TaN [P-6m2, no. 187], WC-type, [0001] tension under a constant hydrostatic tensile stress of 2 GPa, other stress components relaxed, stress and strain relative to the hydrostatic state by DFT-r2SCAN (remark: past the first instability in r2SCAN) → Ta-N bond length (most elongated bond of this type) under a tensile strain of 17.5% 2.382 Å, Ta-N bond length (most elongated bond of this type) under a tensile strain of 20% 2.407 Å, Ta-N bond length (most elongated bond of this type) under a tensile strain of 22.5% 2.433 Å, Ta-N bond length (most elongated bond of this type) under a tensile strain of 25% 2.459 Å, Ta-N bond length (most elongated bond of this type) under a tensile strain of 27.5% 2.486 Å, Ta-N bond length (most elongated bond of this type) under a tensile strain of 30% 2.514 Å